Calculated properties

Within transition-state theory on r²SCAN+rVV10, tetrakis(dimethylamido)hafnium adsorbed on a full inhibitor layer of 1,2,4-triazole (bound by triazole + NH2* → C2H2N3* + NH3; 3.4 per nm²) on amorphous Si3N4, surface groups: 4.3 NH2/nm² + 4.3 NH/nm² (10 Pa gas pressure, 1.16 nm² cell) (remark: not checked against measurements; one patch of a glass that a learned potential made; the slab has a lower form; with estimated vibrations) is found to have a lg θeq for molecular adsorption at 250 °C, with no reactions considered of -8.8.

Tricarbonyl(trimethylenemethane)ruthenium adsorbed on a full inhibitor layer of C6H6 (bound by C6H6 → C6H6*; 2.5 per nm²), less one molecule per cell, on bare Ru(0001) (1.57 nm² cell, gas at 10 Pa) was studied in transition-state theory on r²SCAN+rVV10 (remark: not checked against measurements; with estimated vibrations), where its lg θeq for molecular adsorption at 250 °C, with no reactions considered equals 0.0.

Tris(acetylacetonato)ruthenium adsorbed on a full inhibitor layer of bis(dimethylamino)dimethylsilane (bound by SiMe2(NMe2)2 + H* → SiC4H12N* + C2H7N; 2.1 per nm²), less one molecule per cell, on amorphous SiO2 with 4.1 OH per nm² (1.45 nm² cell, gas at 10 Pa) was studied in transition-state theory on HSE06-D3(BJ)//r²SCAN+rVV10 (remark: not checked against measurements; one patch of a glass that a learned potential made; the reference layer relaxed to a lower form; the slab has a lower form; with estimated vibrations), where its lg θeq for molecular adsorption at 250 °C, with no reactions considered equals -3.5.

HfCl4 adsorbed on a full inhibitor layer of pyrrole (bound by pyrrole + OH* → C4H4N* + H2O; 3.3 per nm²), less one molecule per cell, on amorphous HfO2 with 6.7 OH per 100 Å² of surface (10 Pa gas pressure, 1.19 nm² cell) was studied in transition-state theory on rev-vdW-DF2//r²SCAN+rVV10 (remark: not checked against measurements; one patch of a glass that a learned potential made; with estimated vibrations), where its lg θeq for molecular adsorption at 250 °C, with no reactions considered equals 0.0.

Bis(ethylcyclopentadienyl)ruthenium adsorbed on a full inhibitor layer of (dimethylamino)trimethylsilane (bound by SiMe3(NMe2) + H* → SiC3H9* + C2H7N; 3.4 per nm²) on amorphous TiO2 with 4.1 OH per nm² (1.46 nm² cell, gas at 10 Pa) was studied in transition-state theory on rev-vdW-DF2//r²SCAN+rVV10 (remark: not checked against measurements; one patch of a glass that a learned potential made; with estimated vibrations), where its lg θeq for molecular adsorption at 250 °C, with no reactions considered equals -8.9.

WF6 adsorbed on a full inhibitor layer of acetic acid (bound by AcOH + OH* → C2H3O2* + H2O; 5.4 per nm²) on amorphous Al2O3 with 7.2 OH per nm² (1.11 nm² cell, gas at 10 Pa) was studied in transition-state theory on ωB97M-V//r²SCAN+rVV10 (remark: not checked against measurements; one patch of a glass that a learned potential made; the reference layer relaxed to a lower form; the slab has a lower form; with estimated vibrations), where its lg θeq for molecular adsorption at 400 °C, with no reactions considered equals -10.7.

H2O adsorbed on a full inhibitor layer of trichloro(propyl)silane (bound by Si(nPr)Cl3 → SiC3H7Cl2* + Cl*; 2.0 per nm²) on clean copper (111) surface (10 Pa gas pressure, 1.48 nm² cell) was studied in transition-state theory on r²SCAN+rVV10 (remark: this method missed its lab check on layers' densities and losses; includes a rearrangement of the surface), where its lg θeq for molecular adsorption at 250 °C, with no reactions considered equals -8.6.

SiHCl3 adsorbed on Si(100)-(2×1), with one H on each dimer atom (1.18 nm² cell, gas at 10 Pa) was studied in transition-state theory on ωB97M-V//r²SCAN+rVV10 (remark: not checked against measurements), where its lg θeq for molecular adsorption at 250 °C, with no reactions considered equals -9.0.